Computed values

At the DFT-HSE06 level, Zn4HgSeTe4 (No. 1) ((001)-plane biaxial strain: +1.6%) shows a lattice parameter along the a axis of 6.239 Å, a b of 7.620 Å, a length of lattice vector c of 7.444 Å, a crystallographic density Dx of 5.947 g/cc, a mean nearest-neighbour distance of 2.606 Å and a minimum distance from Te to its nearest neighbors of 2.657 Å.
According to DFT-PBEsol, CrIr5As (No. 123) (remark: doubtful) has a spin-orbit-induced magnetic anisotropy energy (positive for an easy axis) of -0.289 meV atom⁻¹.